r²SCAN with HSE06 band edges + a polaron self-interaction correction gives a K dopant on a Dy site in C-type Dy2O3 (lattice site of multiplicity 8 and Wyckoff letter a, bonded to 6 O, bond lengths averaging 2.28 Å) (remark: the host's gap may be too narrow; 4f levels left out) a trap level Et − Ev (-/2-) of 1.47 eV and a trap depth Ec − Et (-/2-) of 3.99 eV.

DD-PBE0 on HSE06 geometries gives the Ga-Mg pair (Ga_Si–Mg_Si) in 4H-SiC [P63mc] (4H polytype, charge -1, spin 1, on the hexagonal site of Si and the quasi-cubic site of Si, about C1 symmetry, nucleus: Mg with 4 C at 2.06 to 2.16 Å, part of the defect, 2.11 Å from the atom with the most spin) (remark: the ground state is unsure; the isotropic part lacks core polarization) an isotropic HFCC of magnesium-25 of 4.83 MHz and a b(²⁵Mg) = (A∥ − a)/2 of 1.69 MHz.

PBEsol on r²SCAN geometries gives a Ta interstitial in Mo3Si [Pm-3n] (remark: not checked against measurements; it pushes an atom of Mo off its site) a solution energy of Ta relative to bulk Ta of 7.23 eV.

r²SCAN ΔSCF on r²SCAN+rVV10 geometries gives a Mo atom (bonded to 6 C, and to 4 Mo of the surface) of intact adsorbed Mo(C6H6)2 on bare Mo(110) surface (surface coverage 0.89 nm⁻²) (remark: not checked against measurements; partly dissociated, with a bond stretched by over 18%; less sure for a transition metal in a compound) a XPS chemical shift of Mo 3d5/2 vs. Mo bonded to 12 C in Mo(C6H6)2(g) (adsorbate-free surface work function added) of -0.27 eV, a Mo 3d5/2 binding-energy shift excluding final-state relaxation, with the pre-adsorption surface work function added (reference: Mo bonded to 12 C in gas-phase Mo(C6H6)2) of 2.50 eV and a final-state (FS) term of the Mo 3d5/2 CLS (ref. Mo bound to 12 C in Mo(C6H6)2 gas, adsorbate-free surface WF added) of -2.77 eV.

PBEsol on r²SCAN geometries gives vacancy-mediated migration of Ge in Ru2Al3 [I4/mmm] (begun from Ge on an Ru site and an Ru vacancy, lowest pair configuration with Ge relocated to an Al site) (remark: not checked against measurements; an upper bound; activation energies built on it missed their lab check) an activation energy for migration within the (001) plane of 3.36 eV, an upper limit on the migration energy for diffusion in all three dimensions of 6.22 eV and a highest saddle-point energy for solute jumps, relative to the most stable solute–vacancy pair of 2.42 eV.

HSE06 hybrid DFT predicts that Ru on Al's site in wurtzite AlN [P63mc] (charge +2, spin 1/2, about Cs symmetry, nucleus: Al with 4 N at 1.86 to 1.96 Å, 3.05 Å from the atom with the most spin, mean of 2 alike) (remark: the isotropic part lacks core polarization) has a ²⁷Al isotropic hyperfine coupling constant of 4.25 MHz and a ²⁷Al anisotropic hyperfine constant b (A∥ = a + 2b) of 1.08 MHz.

ωB97M-V without VV10//ωB97X-D3(BJ) gives gaseous Co(MeCp)(C4H6) (name: (butadiene)(methylcyclopentadienyl)cobalt) (remark: not checked against measurements) an average static electronic dipole polarizability of 20.2 Å³.

PBEsol ΔSCF on r²SCAN+rVV10 geometries gives a C atom (in C9H17N2Zr; bonded to 3 H and N; one of 4 alike) of the adsorbed product of the step Si-H* + ZrCp(NMe2)3 → Si-Zr(C5H5)(NMe2)2* + HNMe2 on hydrogen-passivated Si(100)-2×1 surface with a single H on every dimer atom (surface coverage 0.85 nm⁻²) (remark: its lab check passed, but had no case like this; the product may have lower forms) a binding energy Eb of the carbon 1s level with respect to the vacuum level of the surface without adsorbates (calibrated to one measured line) of 290.52 eV.

rev-vdW-DF2 with spin-orbit coupling predicts that an antiparallel bilayer of H-WTe2 on ZrS2 in AbC AcA stacking (registry given bottom first, anions in caps, strained to a shared lattice constant a) (remark: not checked against measurements; rough, as the gap is nearly or fully closed) has a valence band maximum at the K point with respect to the top-surface vacuum level of -4.693 eV, a layer 1 contribution to the VBM (layers counted from the bottom) of 0.00 %, a layer 2 contribution to the VBM (layers counted from the bottom) of 100 %, an EC(M) − E_vac,top of -4.937 eV, a layer-resolved CBM weight (layer 1, numbered bottom to top) of 98 % and a layer-resolved CBM weight (layer 2, numbered bottom to top) of 2 %.

optB88-vdW//rev-vdW-DF2 gives CH3-covered Ir(100) (slab cell with a surface area of 1.19 nm²) (remark: a forced packing, past saturation) a mean adsorption energy (per adsorbate, negative for favorable adsorption) at a surface density of 10.9 nm⁻² of -1.88 eV and a mean adsorption energy (per adsorbate, negative for favorable adsorption) at a surface density of 11.8 nm⁻² of -1.68 eV.

LAK on r²SCAN geometries predicts that an H atom (of a hydroxyl; nearest O at 0.981 and 1.74 Å; its O has In at 2.10 Å (which has 5 O), In at 2.27 Å (6 O)) at interstitial H (charge +1; as a hydroxyl; nearest metals In at 2.6 Å, In at 2.6 Å, In at 2.6 Å, In at 2.7 Å and In at 2.8 Å) in In2O3 (amorphous) (remark: such values missed their lab check, which had only other elements; a learned potential made the glass) has a ²H quadrupole coupling constant C_Q of 0.235 MHz and an EFG asymmetry parameter η of 0.06.

DD-r²SCAN gives the vacancy-H pair (v_N–H_i) in beta-Si3N4 (N site type: 3 × Si at mean 1.74 Å, spin polarization 0 μB at q = 0 and 1 μB at q = -1, metastable minimum used for q = 0) (remark: one charge is never the lowest (negative U); such values missed their lab check) a reorganization energy in charge state 0, from the optimized geometry of charge state -1 of 1.54 eV and a reorganization energy in charge state -1, from the optimized geometry of charge state 0 of 1.46 eV.

optB88-vdW on rev-vdW-DF2 geometries predicts that an ordered monolayer of the phosphonic acid C6H2F5O3P (R-PO(OH)2 → RPO3H* + ½ H2, R = pentafluorophenyl) on clean platinum (111) surface (remark: this kind of calculation missed its lab check; at one density or more, includes a rearrangement of the surface) has an optimal packing density among 3, 3.75 and 4.28 (lowest energy per molecule) of 3.75 molecules/nm².

RPBE//rev-vdW-DF2 gives the fragmentation Ta(CH3O)4(NH2)(a) → Ta(CH3O)4(a) + NH2(a) on (10-11)-oriented ε-TaN with nitrogen termination (remark: a bond is so stretched that an adsorbate may be little more than its pieces) an energy barrier for the surface reaction from the adsorbed initial state of 0.62 eV.

HSE06 hybrid DFT gives a Si atom (bonded to 2 N at 1.73 to 1.75 Å and 2 Si at 2.34 to 2.36 Å; bonded to the added N; 1.2 Å into the Si from the interface) at a regular Si-Si bond with added NH (charge 0; 0.8 Å into the Si from the interface) in a stack of nitrided SiO2 film on the Si(001) substrate (remark: one small model of the interface) an IAO-derived net atomic charge q(Si) in the ground state of 0.83 e.

r²SCAN-D4/SMD//B3LYP-D4 with 12 explicit outer waters predicts that the uptake of one C2H5NO2 by [As(C2H4NO2)(OH)5]⁻ in water, releasing 2 H2O and forming [AsO(C2H4NO2)2(OH)2]⁻ (ligand, in any protonation state: glycinate) (remark: not checked against measurements, and ωB97M-V/SMD's mean absolute error on binding constants is 2.5 log units) has a log_10 K (25 °C) of -7.1.

PBE0-D3(BJ)/SMD//B3LYP-D4 with 12 explicit outer waters predicts that the aqueous equilibrium [Pb(C6H5N3)(H2O)4]²⁺ ⇌ [Pb(C6H4N3)(H2O)4]⁺ + H⁺ (ligand, in any protonation state: benzotriazole) (remark: the same calculation in ωB97M-V/SMD missed its lab check; the method's mean absolute error on like measurements is 2.2 log units; a structure keeps a stray imaginary mode) has an acid ionization constant (pK_a) at 25 °C of 4.0.

PBE0-D3(BJ) on r²SCAN+rVV10 geometries predicts that the reaction Si-N + HCl → Si-Cl + H-N of one molecule with one Si-N bond in amorphous phase of Si4O5N2 (one representative 1.73 Å bond, attacked Si coordinated by 2 O and 2 N, leaving N by 3 Si at 107° and 129° to that bond) (remark: the same calculation in r2SCAN+rVV10 missed its lab check on reaction energies; a learned potential made the glass; the attacked bond doesn't fully break) has an E(product) − E(empty glass) − E(free molecule) of 1.06 eV.

r²SCAN with a full core hole gives an O atom (neighbours In at 2.09 Å (which has 5 O), In at 2.22 Å (6 O), In at 2.24 Å (6 O), In at 2.25 Å (6 O)) in amorphous In-Ga-Zn oxide (In:Ga:Zn = 10:1:1) (defect-free, quenched sample 5, 1 eV broadening, energy scale calibrated to ZnO's measured peak) (remark: such values missed their lab check; a learned potential made the glass) a leading-edge position of the O K-edge XAS at σ_abs = 0.25 Mb of 531.72 eV, an O K-edge XAS centroid (528–548 eV) of 538.14 eV, a X-ray absorption peak energy Ep (O K edge, 1st of 2 peaks) of 533.6 eV and an energy of the 2nd of 2 peaks in the O K-edge XANES of 538.6 eV.

DFT (PBEsol) predicts that the band of the antisymmetric Si-C stretch of CH3 bonded to Si (mixed with the rock of CH3 bonded to Si; one mode per cell) at the reacting site after the step O-H* + SiMe3(NMe2) → O-SiMe3* + HNMe2 on hydroxylated (001)-oriented monoclinic ZrO2 surface with 7.5 × 10¹⁴ bridging OH/cm² (1.1 nm² per periodic cell) (remark: not checked against measurements; the product may have lower forms; rough, from few k-points) has an IR intensity per cell summed over both in-plane directions of 26 km/mol.

r²SCAN-D4//ωB97X-D3(BJ) gives the gas-phase dissociation Fe(acac)3 → Fe(acac)2 + acac (acac: acetylacetonato) (remark: not checked against measurements) a D_0 of 2.46 eV.

harmonic transition-state theory on r²SCAN+rVV10//rev-vdW-DF2 gives RhCl(CO)2* dissociation to Rh(CO)2* + Cl* on the Al/Rh termination of RhAl(110), Cl-precovered at 5.9 nm⁻² (slab cell with a surface area of 1.01 nm²) (remark: the same calculation in rev-vdW-DF2 missed its lab check on clean surfaces' barriers; an adsorbed state may be short-lived; the saddle has no imaginary mode on a rigid slab; may be too fast, as any rise to the separated fragments isn't counted) a decadic logarithm of the forward rate coefficient in s⁻¹ at 200 °C of 12.1, a decadic logarithm of the forward rate coefficient in s⁻¹ at 300 °C of 12.1 and a decadic logarithm of the forward rate coefficient in s⁻¹ at 400 °C of 12.1.

rev-vdW-DF2 gives the band of the rock of SiH3 bonded to Ge (4 modes per cell) at the reacting site after the step Si2H6(g) → SiH3* + SiH3* (at the two atoms of one dimer (bare Ge and bare Ge)) on otherwise H-covered Ge(001)-2×1 (2.6 nm² cell) (remark: not checked against measurements; the product may have lower forms) an infrared intensity I⊥ (per cell, field perpendicular to the surface plane) of 0.7 km/mol.

r²SCAN molecular dynamics gives the recoil ejection of O from the surface of fluorinated wurtzite ZnO(0001), with 5.6 bridging F per nm² (O knocked outward at 0° to the surface normal, starting 1.69 Å below the highest atom, 4 O-Zn bonds to the substrate, 1.08 nm² supercell at 0 K) (remark: not checked against measurements) a min. recoil energy required for ejection of 8.73 eV and a threshold recoil energy as a multiple of the removal energy without relaxation of 1.25.